First-principles data

monazite lanthanum(III) phosphate was studied in r²SCAN (remark: of the electrons alone, at long wavelengths), where its double refraction equals 0.0592.